compound & system & method & remark & result \\
\hline
reaction Mo((CH3)3CN)2(N(CH3)2)2* → Mo((CH3)3CN)2(CH3NCH2)(N(CH3)2)* + H* on Mo(110) precovered with 1.1 (CH3)3CN per nm² & slab cell with a surface area of 1.75 nm² & harmonic transition-state theory on RPBE//rev-vdW-DF2 & an adsorbed state may be short-lived; may be too fast, as any rise to the separated fragments isn't counted; the reactant is unbound in this method, so this means little & log10 of the rate constant of the forward reaction in s⁻¹ at 200 °C 10.4; log10 of the rate constant of the forward reaction in s⁻¹ at 300 °C 10.9; log10 of the rate constant of the forward reaction in s⁻¹ at 400 °C 11.2 \\
the reaction H2* → 2 H* on Ru(0001) precovered with 1.3 PhEt per nm² & 1.59 nm² cell, PhEt: ethylbenzene & harmonic transition-state theory on optB88-vdW//rev-vdW-DF2 & the same calculation in rev-vdW-DF2 missed its lab check on clean surfaces' barriers & log10 of the rate constant of the forward reaction in s⁻¹ at 200 °C 13.0; log10 of the rate constant of the forward reaction in s⁻¹ at 300 °C 13.1; log10 of the rate constant of the forward reaction in s⁻¹ at 400 °C 13.1; base-10 logarithm of the per-site reverse rate constant in s⁻¹ at 300 °C and unit coverages 8.2; log10 of the reactive sticking probability at 300 °C, assuming no blocking by the layer 0.0 \\